Q: What does DFT (PBEsol) give for a neutral Ni-on-Ti antisite (Ni_Ti) in GaNiPdTi (F-43m) (simulation box of 32 atoms)?
A: The DOS within ~0.4 eV of EF is 0.797 states/eV per atom.

Task: estimate the DFT (PBEsol) result for an In atom occupying a Pd lattice site (In_Pd) (site 1 of 2) in D022 Pd3Ta (1/27 substitution).
Answer: ΔE_sub 0.74 eV

Task: estimate the DFT (r2SCAN) result for Ag2AuC3Ni9 (P-3m1) (remark: doubtful).
Answer: formation enthalpy 0.10 eV per atom

Q: What does r²SCAN0 give for RbTaSBr4 (C2)?
A: The calculated largest eigenvalue gap in the neighborhood of the Fermi level is 3.941 eV and the calculated gap between the highest occupied and lowest unoccupied levels is 3.941 eV.

Q: What does DFT (PBEsol) give for ordered Zn0.5Cd1.5TaN3 (C2/m) (remark: doubtful: the cell and its end members may not have kept one structure)?
A: The enthalpy of mixing ΔH_mix from the C2/m end members Cd2TaN3 and Zn2TaN3 is 8.092 meV atom⁻¹.

Q: What does DFT (PBEsol) give for MgCdZn2S4 (Cm)?
A: The calculated band gap is 1.59 eV.

Task: estimate the DFT (PBEsol) result for Ir3Rh (Fmmm).
Answer: bulk modulus 367 GPa

Q: What does PET-OMat-S (machine-learned potential) give for GaGeTa2V2 (C2/m)?
A: The mean atomic volume is 15.3 Å3/atom.

Q: What does hybrid DFT (HSE06) give for a (001)-oriented K2O4U surface (I4/mmm) (thickness t = 13.2 Å)?
A: The EA is 0.79 eV.

Task: estimate the rVV10 result for S3SbSc (P21/m).
Answer: bulk modulus 38 GPa

Task: estimate the hybrid DFT (HSE06) result for the (100) surface of Ta4W4Mo3 (C2/m) (14.3 Å film).
Answer: work function Φ 3.82 eV

Task: estimate the SCAN+rVV10 result for ordered Fe3Ge0.5Si0.5 (P4/mmm).
Answer: DOS within ~0.4 eV of EF 0.547 states/eV per atom, spin polarisation of the electronic states near the Fermi level -11.28 % and largest local magnetic moment (spin contribution) 2.490 Bohr magnetons

Q: What does r²SCAN+SOC give for a (010)-oriented MoTa3W2 surface (Cmmm) (thickness t = 20.3 Å)?
A: The work function Φ is 4.77 eV.

Q: What does vdW-DF-cx give for Cd substituting for In in La3InO6 (Cmc21) (1 in 4) (remark: doubtful: it includes the strain energy of another functional's geometry)?
A: The ΔE_sub is 2.43 eV.

Task: estimate the MS1 result for a neutral Pd-on-Pt antisite (Pd_Pt) in CuHfPdPt (I-4m2) (simulation box of 32 atoms).
Answer: DOS within ~0.4 eV of EF 0.349 states/eV per atom

Task: estimate the DFT (r2SCAN) result for a neutral missing F atom (Va_F) in AgF6V (R-3) (simulation box of 32 atoms).
Answer: mean radial displacement of the defect's first coordination shell (positive outward) 0.379 Å and maximum host-atom displacement Δr_max 0.619 Å

Task: estimate the mBEEF result for Ca substituting for Hf (14-fold site) in Hf3AlN (Cmcm) (8.33% Ca).
Answer: DOS within ~0.4 eV of EF 0.493 states/eV per atom

Task: estimate the PET-OMat-S (machine-learned potential) result for a (101)-oriented GeTa2 surface (I4/mcm) (thickness t = 6.0 Å).
Answer: surface energy 2.00 J/m2

Q: What does DFT-LDA give for an Ag atom occupying a Cd lattice site (Ag_Cd) in ordered Cd0.25Zn0.75O (Pmn21) (1/4 substitution) (remark: doubtful: it includes the strain energy of another functional's geometry)?
A: The ΔE_sub is 3.01 eV.

Task: estimate the DFT (PBEsol) result for a neutral Cu-on-Ag antisite (site 3 of 3) in Ag6Cu (I4/mmm) (35-atom cell, Cu-rich).
Answer: formation energy E_f 0.25 eV

Q: What does DFT (r2SCAN) give for AsBGa2In3Sb5 (Pmm2)?
A: The calculated band gap is 0.00 eV.

Task: estimate the DFT (r2SCAN) result for neutral interstitial Mg (Mg_i) in MgPb2S4Sn (P-1) (simulation box of 32 atoms).
Answer: maximum host-atom displacement Δr_max 0.813 Å

Q: What does hybrid DFT (HSE06) give for AgCa2Ga5 (P21/m)?
A: The DOS within ~0.4 eV of EF is 0.251 states/eV per atom.

Q: What does hybrid DFT (HSE06) give for a Cr atom occupying a W lattice site (Cr_W) in Mo3N5TaW (P3m1) (1/4 substitution)?
A: The DOS within ~0.4 eV of EF is 0.359 states/eV per atom, the spin polarisation of the electronic states near the Fermi level is -0.73 % and the largest local magnetic moment (spin contribution) is 2.693 Bohr magnetons.